[r2SCAN + transition-state theory with a kT/h prefactor] O_3≡Si• defect near the SiO2/Si(001) interface (model 2), 2.6 Å into the amorphous SiO2 from interface 1, total charge 0, reaction: Si-H + H2O → Si-OH + H2 (remark: one path at one site in one model; not checked against measurements): log10 of the zero-point-energy-corrected forward reaction frequency in Hz (s⁻¹) at 125 °C = -8.1, log10 of the zero-point-energy-corrected forward reaction frequency in Hz (s⁻¹) at 400 °C = 0.7
[HISS + transition-state theory with a kT/h prefactor] Si dangling bond (backed by three O) near the interface of nitrided SiO2 on Si0.75Ge0.25(110) strained to Si, 6.1 Å into the amorphous SiO2 from interface 1, total charge 0, reaction: Si• + H2 → Si-H + H (remark: one path at one site in one model; the same calculation in HSE06 missed its lab check): log10 of the zero-point-energy-corrected forward reaction frequency in Hz (s⁻¹) at 125 °C = 8.4, log10 of the zero-point-energy-corrected forward reaction frequency in Hz (s⁻¹) at 400 °C = 10.5, zero-point-corrected log10 of the reverse reaction rate in s⁻¹ at 125 °C = 11.0, zero-point-corrected log10 of the reverse reaction rate in s⁻¹ at 400 °C = 12.0
[HISS + transition-state theory with a kT/h prefactor] silicon dangling bond with three carbon back bonds near the interface between SiO2 and the polar surfaces of 4H-SiC, 0.8 Å into the 4H-SiC from interface 1, the Si face, (0001), of 4H-SiC against SiO2, total charge 0, reaction: Si-H + H2O → Si-OH + H2 (remark: one path at one site in one model; not checked against measurements): log10 of the zero-point-energy-corrected forward reaction frequency in Hz (s⁻¹) at 125 °C = -12.6, log10 of the zero-point-energy-corrected forward reaction frequency in Hz (s⁻¹) at 400 °C = -2.0, zero-point-corrected log10 of the reverse reaction rate in s⁻¹ at 125 °C = -15.5, zero-point-corrected log10 of the reverse reaction rate in s⁻¹ at 400 °C = -3.7
[HSE06 + transition-state theory with a kT/h prefactor] O vacancy in the vicinity of the a-InGaZnO4/a-SiO2 interface (model no. 2), 1.8 Å into the amorphous SiO2 from interface 1, total charge 0, reaction: Si-Si + NH3 → Si-NH2 + H-Si (remark: one path at one site in one model; may include a change elsewhere in the stack; more than one step, with one saddle converged; not checked against measurements): log10 of the zero-point-energy-corrected forward reaction frequency in Hz (s⁻¹) at 125 °C = 6.9, log10 of the zero-point-energy-corrected forward reaction frequency in Hz (s⁻¹) at 400 °C = 9.6, zero-point-corrected log10 of the reverse reaction rate in s⁻¹ at 125 °C = -20.9, zero-point-corrected log10 of the reverse reaction rate in s⁻¹ at 400 °C = -6.9